DFT results

Q: What does DFT-r2SCAN give for La5Sn2Ge [Pbam]?
A: The average volume per atom is 33.5 Å3/atom.